Simulation summary

| formula | system | functional | remark | core-level Mo 3d5/2 binding energy (from the Fermi level, calibrated to one measured line) [eV] | core-level Mo 3d5/2 binding-energy shift (relative to the substrate's own line) [eV] | initial-state part of the Mo 3d5/2 shift (relative to the substrate's own line) [eV] | final-state (screening) part of the Mo 3d5/2 shift (relative to the substrate's own line) [eV] |
|---|---|---|---|---|---|---|---|
| Mo(110)-(2×1) with 0.5 ML of O in threefold hollow sites | surface Mo atom (bonded to 2 O and 10 Mo, and to F of the adsorbate; 1.1 Å below the adsorbate-free surface's top heavy atom; one of 2 alike) beside reacted F2 (split into 2 × F (on Mo)), coverage 0.89 per nm² | r²SCAN ΔSCF on r²SCAN+rVV10 geometries | its lab check passed, but had no case like this; other products may be lower | 228.39 | 0.49 | 0.62 | -0.13 |